the reaction HCN* → CN* + H* on Al-terminated γ-TiAl(110) was studied in r²SCAN+rVV10//rev-vdW-DF2 (remark: not checked against measurements; the slab's lower magnetic state isn't used), where its reaction energy at infinite separation of the adsorbed species equals 0.10 eV.
Within rev-vdW-DF2, RhO(CH2CHCH2)* dissociation to Rh(CH2CHCH2)* + O* at the (111) surface of rhodium (remark: this method puts whole depositions too far uphill) is found to have a reaction energy at infinite separation of the adsorbed species of -0.05 eV.
Within r²SCAN+rVV10, the reaction O-H* + Hf(NMe2)4 → O-Hf(NMe2)3* + HNMe2 (Hf(NMe2)4 = tetrakis(dimethylamido)hafnium) at a full inhibitor layer of butyltrihydroxysilane (bound by Si(nBu)(OH)3 + H* → SiC4H11O2* + H2O; 2.8 per nm²), less one molecule per cell, on a-SiO2 with a surface OH coverage of 4.1 per nm² (surface cell area 1.45 nm²) (remark: not checked against measurements; one patch of a glass that a learned potential made; the slab has a lower form) is found to have an adsorbed-product state energy with respect to the isolated reactants of -2.73 eV and a ΔE, separated reactants → separated products of -1.94 eV.
Within r²SCAN+rVV10, the reaction MoO2Cl2 → MoO2Cl* + Cl* at a full inhibitor layer of hexamethyldisilazane (bound by SiMe3(NHSiMe3) → SiC3H10N* + SiC3H9*; 1.3 per nm²) on pristine Mo(110) (surface cell area 1.54 nm²) (remark: not checked against measurements; the inhibitors move aside, over an unknown barrier) is found to have an adsorbed-product state energy with respect to the isolated reactants of -4.35 eV.
The reaction Mo(MeCp)(CO)2(NO) → O* + C8H7MoNO2* (Mo(MeCp)(CO)2(NO) = dicarbonyl(methylcyclopentadienyl)(nitrosyl)molybdenum) at a full inhibitor layer of (dimethylamino)trimethylsilane (bound by SiMe3(NMe2) → SiC5H14N* + ½ H2; 2.0 per nm²), less one molecule per cell, on pristine W(110) (surface cell area 1.48 nm²) was studied in r²SCAN+rVV10 (remark: not checked against measurements), where its adsorbed-product state energy with respect to the isolated reactants equals -8.36 eV.
SiClI* → SiI* + Cl* on the Si-terminated Mo3Si(110) surface was studied in rev-vdW-DF2 (remark: not checked against measurements), where its reaction energy at infinite separation of the adsorbed species equals 0.14 eV.
Within rev-vdW-DF2, the reaction NH* → H* + N* on Ru(0001) precovered with 5.9 NH per nm² (1.02 nm² cell) (remark: not checked against measurements) is found to have a reaction energy at infinite separation of the adsorbed species of -0.13 eV.
The reaction SiHCl(g) → SiHCl* (addition to dangling bonds; the Si atom bridges the two sites) at the two atoms of one dimer (bare Si and bare Si) on otherwise H-terminated Si(001)-(2×1) (2.36 nm² supercell) was studied in rev-vdW-DF2//r²SCAN+rVV10 (remark: not checked against measurements), where its reaction energy from separated reactants to product equals -2.93 eV.
Within RPBE//rev-vdW-DF2, the reaction CH3NC(CH3)(O)NCH3* → Me-amd* + O* on Ir(111) (Me-amd: N,N'-dimethylacetamidinate) (remark: not checked against measurements) is found to have a reaction energy at infinite separation of the adsorbed species of -0.99 eV.
ring opening of adsorbed cyclo[CCCH2CCCHCHCH] to adsorbed CH2CCCHCHCHCC on the mixed Al/Ir-terminated IrAl(110) surface was studied in optB88-vdW//rev-vdW-DF2 (remark: not checked against measurements), where its reaction energy at infinite separation of the adsorbed species equals 0.14 eV.
SiHCl2(a) → SiCl2(a) + H(a) on the Si-terminated (111) face of TiSi2, Strukturbericht C54 was studied in r²SCAN+rVV10//rev-vdW-DF2 (remark: not checked against measurements), where its reaction energy at infinite separation of the adsorbed species equals -0.14 eV.
the reaction AlCpCl2* → AlCl2* + (Cp)* on Al/Rh-terminated RhAl(110) was studied in RPBE//rev-vdW-DF2 (remark: this method puts whole depositions too far uphill), where its reaction energy at infinite separation of the adsorbed species equals -0.19 eV.